bare Ru(0001) slab, one impact of a neutral 25 eV Kr atom, normal incidence, impact parameter 0.77 Å to a topmost Ru and 1.30 Å to a second Ru 2.0 Å below the top, T = 0 K by r2SCAN molecular dynamics (remark: not checked against measurements; one trajectory, not a mean) -> N_broken (slab bonds, final) 0.00
β-Si3N4 (0001) with surface densities of 6.0 Si–H and 6.0 NH per square nanometre, one impact of a neutral 25 eV Ar atom, θ = 0°, impact point 0.1 Å from the uppermost Si atom, impact parameter 0.90 Å to an H at +1.0 Å and 0.10 Å to an Si at −0.1 Å relative to the top, T_s = 0 K by r2SCAN molecular dynamics (remark: not checked against measurements; one trajectory, not a mean) -> N_broken (slab bonds, final) 0.00
pristine amorphous InGaZnO4 surface, one impact of a neutral 15 eV Ar atom, normal incidence (θ = 0°), target point 0.1 Å from the highest In atom, passing 1.69 Å from O at top level and 0.10 Å from In 1.2 Å beneath the top, slab held at 0 K by r2SCAN molecular dynamics (remark: not checked against measurements; one trajectory, not a mean; a learned potential made the glass) -> number of the slab's original bonds that stay broken between surviving atoms after relaxing 1, number of new slab bonds among the atoms that stay, after relaxing 7
bare monoclinic HfO2(-111), one impact of a neutral 25 eV O atom, incident along the normal, aimed at a point 0.1 Å from the highest Hf atom, on a line that passes 1.69 Å from O at the top and 0.10 Å from Hf 0.9 Å below the top, slab at 0 K by r2SCAN molecular dynamics (remark: not checked against measurements; one trajectory, not a mean) -> N_broken (slab bonds, final) 0.00